First-principles data

Task: estimate the rev-vdW-DF2 result for a sheet of GeSc2Se4 (-0.75% biaxial strain in its plane) (remark: doubtful).
Answer: conduction band minimum below the vacuum level 5.18 eV

Task: estimate the DFT-LDA result for a two-dimensional crystal of ZrSn3S8 (uniaxial strain of -1.5% in the sheet plane, transverse to the shortest primitive vector).
Answer: conduction band minimum below the vacuum level 6.14 eV

Task: estimate the GGA-PBEsol result for a sheet of W2MoSe6 (on the lattice of W2MoS6).
Answer: conduction band minimum below the vacuum level 3.66 eV

Q: What does GGA-PBE give for a two-dimensional crystal of Sb2OTe2 (isotropic in-plane strain of -0.75%)?
A: The conduction band minimum below the vacuum level is 3.74 eV.

Q: What does PBE0@PBE give for a two-dimensional crystal of BiInSeTe2?
A: The conduction band minimum below the vacuum level is 4.55 eV.

Q: What does r²SCAN give for a two-dimensional crystal of InS (uniaxial strain of +1.6% in the sheet plane, transverse to the shortest primitive vector)?
A: The conduction band minimum below the vacuum level is 4.48 eV.

Task: estimate the r²SCAN result for a two-dimensional crystal of In2ClBr (isotropic in-plane strain of +3%) (remark: doubtful).
Answer: conduction band minimum below the vacuum level 2.57 eV

Q: What does GGA-PBEsol give for a two-dimensional crystal of InGaS2 (remark: doubtful)?
A: The conduction band minimum below the vacuum level is 4.52 eV.

Task: estimate the r²SCAN result for a sheet of W3MoS7Te (+1.2% biaxial strain in its plane) (remark: doubtful).
Answer: conduction band minimum below the vacuum level 3.94 eV

Q: What does PBE0@PBE give for a two-dimensional crystal of MoS2?
A: The conduction band minimum below the vacuum level is 3.62 eV.

Task: estimate the GGA-PBEsol result for a two-dimensional crystal of WMoSe4 (uniaxial strain of -0.75% in the sheet plane, transverse to the shortest primitive vector).
Answer: conduction band minimum below the vacuum level 3.70 eV

Task: estimate the GGA-PBEsol result for a sheet of Ca2ZnCl6.
Answer: conduction band minimum below the vacuum level 3.69 eV

Q: What does DFT-LDA give for a two-dimensional crystal of InTe (keeping the InSe lattice)?
A: The conduction band minimum below the vacuum level is 3.77 eV.

Q: What does GGA-PBEsol give for a two-dimensional crystal of BN (isotropic in-plane strain of +3%)?
A: The conduction band minimum below the vacuum level is 1.58 eV.

Q: What does r²SCAN give for a two-dimensional crystal of ZrPtSe2Te2 (isotropic in-plane strain of -1.5%) (remark: doubtful)?
A: The conduction band minimum below the vacuum level is 4.57 eV.

Task: estimate the PBE+D3(BJ) result for a two-dimensional crystal of GaTe (isotropic in-plane strain of +1.5%).
Answer: conduction band minimum below the vacuum level 3.85 eV

Task: estimate the HSEsol result for a sheet of WTe2.
Answer: conduction band minimum below the vacuum level 3.70 eV

Task: estimate the GGA-PBEsol result for a two-dimensional crystal of Al4Te2SeS (remark: doubtful).
Answer: conduction band minimum below the vacuum level 3.85 eV

Task: estimate the GGA-PBEsol result for a two-dimensional crystal of CdGeI4.
Answer: conduction band minimum below the vacuum level 3.89 eV

Task: estimate the HSE result for a sheet of WMoO6 (+1.5% uniaxial strain along a shortest lattice vector) (remark: doubtful).
Answer: conduction band minimum below the vacuum level 6.87 eV

Q: What does HSE06@PBE give for a two-dimensional crystal of HfSSe (isotropic in-plane strain of +1.6%)?
A: The conduction band minimum below the vacuum level is 4.67 eV.

Task: estimate the r²SCAN result for a two-dimensional crystal of SnCdS2 (keeping the SnCdSe2 lattice) (remark: doubtful).
Answer: conduction band minimum below the vacuum level 4.21 eV

Q: What does GGA-PBEsol give for a two-dimensional crystal of Hf3TiS8?
A: The conduction band minimum below the vacuum level is 5.58 eV.

Q: What does HSE06@PBE give for a sheet of BiSbSe2Te (+1% biaxial strain in its plane)?
A: The conduction band minimum below the vacuum level is 4.77 eV.

Q: What does HSE give for a two-dimensional crystal of GeSb2Te4 (remark: doubtful)?
A: The conduction band minimum below the vacuum level is 4.19 eV.

Task: estimate the GGA-PBEsol result for a two-dimensional crystal of MgCdCl4.
Answer: conduction band minimum below the vacuum level 3.59 eV

Q: What does GGA-PBE give for a two-dimensional crystal of WS2 (-0.5% uniaxial strain along the shortest lattice vector)?
A: The conduction band minimum below the vacuum level is 3.83 eV.

Task: estimate the r²SCAN result for a two-dimensional crystal of BiSbS3 (uniaxial strain of +0.75% in the sheet plane, transverse to the shortest primitive vector) (remark: doubtful).
Answer: conduction band minimum below the vacuum level 5.19 eV

Task: estimate the WC result for a sheet of PbCdBr4.
Answer: conduction band minimum below the vacuum level 3.73 eV

Task: estimate the GGA-PBEsol result for a two-dimensional crystal of GeBrI (isotropic in-plane strain of +1%) (remark: doubtful).
Answer: conduction band minimum below the vacuum level 4.20 eV

Q: What does HSE06@PBE give for a two-dimensional crystal of Sn3CdO4 (remark: doubtful)?
A: The conduction band minimum below the vacuum level is 3.46 eV.

Task: estimate the PBE+SOC result for a two-dimensional crystal of Zr2Se3S3 (remark: doubtful).
Answer: conduction band minimum below the vacuum level 5.18 eV